Calculated properties

DFT-r2SCAN gives Ti4CaSrBa2O12 (I4/mmm, tetragonal) (remark: doubtful: it includes the strain energy of another functional's geometry) an energy of mixing from BaSrTi2O6 and BaCaTi2O6 in the P4/mmm structure of 0.403 meV/atom.